Computed values

At the PBEsol level, Au(Cu) (site 4 of 4) in Cu9NiPt2 in P4/mmm, #123 (5.56% Au-doped) (remark: doubtful) shows an average DOS within approximately ±0.4 eV of the Fermi level of 0.471 states/eV per atom. At the LDA level, a neutral H interstitial in CsCl-type LiHg in Pm-3m (32-atom cell) shows an average DOS within approximately ±0.4 eV of the Fermi level of 0.300 states/eV per atom.